Task: estimate the r2SCAN result for In2ZnTi5 (I4/mmm).
Answer: 3d orbital population per Ti atom (occupied states) 3.0, occupied Ti 3d band center relative to the Fermi level -1.23 eV, 3d orbital population per Zn atom (occupied states) 9.9, occupied Zn 3d band center relative to the Fermi level -6.89 eV, 5s orbital population per In atom (occupied states) 1.1 and occupied In 5s band center relative to the Fermi level -6.33 eV

Q: What does r2SCAN+rVV10 give for Fr3Ag2Br7 (I4/mmm)?
A: The 4d orbital population per Ag atom (occupied states) is 9.6, the occupied Ag 4d band center relative to the Fermi level is -3.64 eV, the 4p orbital population per Br atom (occupied states) is 5.6 and the occupied Br 4p band center relative to the Fermi level is -1.79 eV.

Task: estimate the r2SCAN result for Pt2AgSe4 (P2/m).
Answer: 4d orbital population per Ag atom (occupied states) 9.8, centroid of the occupied Ag 4d PDOS (E_VBM = 0) -3.74 eV, 5d orbital population per Pt atom (occupied states) 8.5, centroid of the occupied Pt 5d PDOS (E_VBM = 0) -3.66 eV, 4p orbital population per Se atom (occupied states) 4.4 and centroid of the occupied Se 4p PDOS (E_VBM = 0) -3.50 eV

Q: What does r2SCAN give for Fr4Mg3H10 (Cmce)?
A: The 1s orbital population per H atom (occupied states) is 1.7 and the centroid of the occupied H 1s PDOS (E_VBM = 0) is -1.37 eV.

Q: What does r2SCAN give for Cd2TmSbO6 (R3)?
A: The 5d orbital population per Tm atom (occupied states) is 1.3, the centroid of the occupied Tm 5d PDOS (E_VBM = 0) is -2.88 eV, the 4d orbital population per Cd atom (occupied states) is 9.9, the centroid of the occupied Cd 4d PDOS (E_VBM = 0) is -6.33 eV, the 5s orbital population per Sb atom (occupied states) is 0.7 and the centroid of the occupied Sb 5s PDOS (E_VBM = 0) is -7.56 eV.

Q: What does r2SCAN+U give for TiCr2La2BaO9 (Cmmm)?
A: The 3d orbital population per Cr atom (occupied states) is 4.1, the centroid of the occupied Cr 3d PDOS (E_VBM = 0) is -2.38 eV, the 3d orbital population per Ti atom (occupied states) is 1.9, the centroid of the occupied Ti 3d PDOS (E_VBM = 0) is -4.28 eV, the 2p orbital population per O atom (occupied states) is 5.0 and the centroid of the occupied O 2p PDOS (E_VBM = 0) is -3.22 eV.

Task: estimate the r2SCAN result for CsBiMo2O8 (P-3).
Answer: 4d orbital population per Mo atom (occupied states) 3.4, centroid of the occupied Mo 4d PDOS (E_VBM = 0) -3.69 eV, 2p orbital population per O atom (occupied states) 4.8 and centroid of the occupied O 2p PDOS (E_VBM = 0) -2.07 eV

Q: What does r2SCAN give for BaZrF6 (R-3)?
A: The 5p orbital population per Ba atom (occupied states) is 6.0, the centroid of the occupied Ba 5p PDOS (E_VBM = 0) is -8.16 eV, the 4d orbital population per Zr atom (occupied states) is 1.5, the centroid of the occupied Zr 4d PDOS (E_VBM = 0) is -2.23 eV, the 2p orbital population per F atom (occupied states) is 5.6 and the centroid of the occupied F 2p PDOS (E_VBM = 0) is -1.13 eV.

Q: What does r2SCAN+rVV10 give for Zr4AsTe5 (C2/m)?
A: The 4d orbital population per Zr atom (occupied states) is 3.0, the occupied Zr 4d band center relative to the Fermi level is -2.85 eV, the 4s orbital population per As atom (occupied states) is 1.5, the occupied As 4s band center relative to the Fermi level is -12.06 eV, the 4p orbital population per As atom (occupied states) is 3.8 and the occupied As 4p band center relative to the Fermi level is -4.21 eV.

Q: What does r2SCAN give for Sc3C4 (P4/mnc)?
A: The 3d orbital population per Sc atom (occupied states) is 1.7, the occupied Sc 3d band center relative to the Fermi level is -2.75 eV, the 2p orbital population per C atom (occupied states) is 3.3 and the occupied C 2p band center relative to the Fermi level is -3.87 eV.

Q: What does r2SCAN+U give for SrLaMnRuO6 (Pc)?
A: The 5d orbital population per La atom (occupied states) is 1.2, the centroid of the occupied La 5d PDOS (E_VBM = 0) is -4.26 eV, the 4f orbital population per La atom (occupied states) is 0.2, the centroid of the occupied La 4f PDOS (E_VBM = 0) is -3.26 eV, the 3d orbital population per Mn atom (occupied states) is 5.1 and the centroid of the occupied Mn 3d PDOS (E_VBM = 0) is -3.13 eV.

Q: What does r2SCAN give for CrMnPd4Ga2 (P4/mmm)?
A: The 4s orbital population per Ga atom (occupied states) is 1.2, the occupied Ga 4s band center relative to the Fermi level is -7.34 eV, the 4p orbital population per Ga atom (occupied states) is 2.4 and the occupied Ga 4p band center relative to the Fermi level is -3.94 eV.

Task: estimate the r2SCAN result for Ti2VB6 (P6/mmm).
Answer: 3d orbital population per Ti atom (occupied states) 2.9, occupied Ti 3d band center relative to the Fermi level -3.56 eV, 3d orbital population per V atom (occupied states) 3.8, occupied V 3d band center relative to the Fermi level -3.19 eV, 2p orbital population per B atom (occupied states) 2.6 and occupied B 2p band center relative to the Fermi level -5.69 eV

Task: estimate the r2SCAN+U result for Ti5Mn3Y3Ca5O24 (P1).
Answer: 4d orbital population per Y atom (occupied states) 1.2, centroid of the occupied Y 4d PDOS (E_VBM = 0) -4.37 eV, 3d orbital population per Mn atom (occupied states) 4.9, centroid of the occupied Mn 3d PDOS (E_VBM = 0) -4.20 eV, 3d orbital population per Ti atom (occupied states) 1.9 and centroid of the occupied Ti 3d PDOS (E_VBM = 0) -4.89 eV

Task: estimate the r2SCAN+U+rVV10 result for VS2F5 (P1).
Answer: 3d orbital population per V atom (occupied states) 2.8, occupied V 3d band center relative to the Fermi level -5.44 eV, 3p orbital population per S atom (occupied states) 3.5, occupied S 3p band center relative to the Fermi level -4.32 eV, 2p orbital population per F atom (occupied states) 5.5 and occupied F 2p band center relative to the Fermi level -5.86 eV

Q: What does r2SCAN+rVV10 give for C4H14ClErO9 (C2/c)?
A: The 5d orbital population per Er atom (occupied states) is 1.1, the centroid of the occupied Er 5d PDOS (E_VBM = 0) is -3.45 eV, the 1s orbital population per H atom (occupied states) is 0.5, the centroid of the occupied H 1s PDOS (E_VBM = 0) is -5.45 eV, the 2p orbital population per C atom (occupied states) is 2.5 and the centroid of the occupied C 2p PDOS (E_VBM = 0) is -4.52 eV.